Q: What does SevenNet-l3i5 (machine-learned potential) give for Cu2Mn2AsBi (P4mm)?
A: The ΔEf is 0.14 eV/atom.

Task: estimate the RPBE result for a 2D sheet of niobium molybdenum telluride NbMoTe4.
Answer: ΔEf -0.30 eV/atom

Task: estimate the LDA result for RuNi2Al intermetallic (No. 225).
Answer: ΔEf -0.15 eV/atom

Task: estimate the PBE+U result for Na2NiF4 (Pbam).
Answer: ΔEf -2.73 eV/atom

Q: What does PBEsol give for the hafnium tantalum titanium oxide HfTaTi2O8 (No. 47)?
A: The ΔEf is -3.13 eV/atom.

Q: What does PBEsol give for the rubidium titanium platinum bromide Rb4TiPtBr12 (No. 164)?
A: The ΔEf is -1.38 eV/atom.

Q: What does PBE+D3(BJ) give for As1 B3 In1 N3 (No. 25)?
A: The ΔEf is 0.10 eV/atom.

Task: estimate the PBEsol result for the lithium manganese nitride Li2MnN2 (No. 164).
Answer: ΔEf -0.52 eV/atom